Computed values

According to r2SCAN+rVV10, the P-4m2 InGaAs2(100) [zincblende (110)]/P-4m2 AlInP2(112) [zincblende (110)] interface, lattice match 4 (remark: not checked against measurements) has a valence offset (film less substrate) of 0.72 eV and a conduction offset (film less substrate) of -0.84 eV.